Simulation summary

HSE06 run on free-standing GaS monolayer with an Pd adatom (remark: such sites, shapes and spins missed their lab check) finished: height of the Pd atom above the sheet's outer atomic plane (charge 0) = 1.24 Å, Bader charge of the Pd atom (charge 0) = 0.02 e, net spin moment (charge -1) = 1 μB, distance from the Pd atom to its nearest neighbour, S (charge -1) = 2.26 Å, height of the Pd atom above the sheet's outer atomic plane (charge -1) = 0.39 Å, Bader charge of the Pd atom (charge -1) = -0.10 e